Simulation summary

Crystal, Symmetry, Method, Remark, Volume [Å³ per atom]
Pt3S3TeSe2, Cm, HSE06+D3(BJ), -, 19.2
SrLa2CuAg5, Amm2, PBEsol, -, 23.6
Zn3SeTe2, Cc, r2SCAN+D4, -, 26.2
SnPb2P2Se6, P3, PET-OMAD-S (machine-learned potential), -, 27.3
ordered OsAl0.5In0.5O4, P-1, PBEsol, doubtful, 10.8
LaAg2Zn2, I4/mmm, r2SCAN+SOC, -, 20.8
LiCuZnHfS4, P222, vdW-DF3-opt2, -, 20.3
Cu2CrSiSe4, Fmm2, MACE-MPA-0 (machine-learned potential), -, 22.1
AuO, C2/c, PBEsol, -, 15.9
Cs2NiPdC4N4Br2, I4/mmm, PBEsol, -, 21.7
Y6CoSb2, P-62m, PBEsol, -, 25.7
Mn2Fe2Pd3, Imm2, r2SCAN, doubtful: it relaxed to a cell whose proportions differ from the given one's by over 8%, 14.2
PbSnTe2, P2_1/m, r2SCAN+rVV10, -, 33.1
NbPdSi, Pnma, PET-OMat-S (machine-learned potential), -, 15.3
Rh6Ni5Pt3, Amm2, PBEsol, -, 12.8
TaWN, P4/nmm, PBEsol, -, 12.3